{"formula": "triclinic Cd2 S3 Se1 Sn1", "sg": "P1, no. 1", "xc": "PET-OMAD-S (machine-learned potential)", "formation energy [eV per atom]": -0.5}